Simulation summary

compound	symmetry	case	functional	remark	result
ordered Zr0.4Ti0.6N	I4/mmm, tetragonal	-1.5% biaxial strain in the (001) plane	revPBE	-	electronic density of states near the Fermi level (within about 0.2 eV) 0.394 states/eV per atom
CuIn2Bi2	I4mm	-	DFT-LDA	-	mean atomic volume 23.9 Å3/atom
ordered PtS1.5Se0.5	P3m1, trigonal	-	HSEsol	-	calculated electronic band gap 0.46 eV
KYS2	R-3m, rhombohedral	-	GGA-PBE	without LO-TO splitting	highest Γ-point phonon frequency 264 cm⁻¹
Rb2AgSbCl6	Fm-3m	-2.4% biaxial strain in the (111) plane	DFT-LDA	-	hole eff. mass (directional harmonic avg.) 0.308 m0; elastic strain energy 3.622 meV/atom; half-trace of the in-plane stress tensor (compression negative) -0.838 GPa
gamma-GeTe	Pnma	+2% biaxial strain in the (001) plane	r²SCAN+rVV10	-	calculated smallest valence-to-conduction band gap at the same k-point 0.591 eV
NaTiMn2F10	Fdd2, orthorhombic	-	r²SCAN	-	maximum local spin moment 4.200 μ_B
GaTaCGe	P3m1, trigonal	at 1.5 GPa	GGA-PBE	-	electronic density of states near the Fermi level (within about 0.2 eV) 0.375 states/eV per atom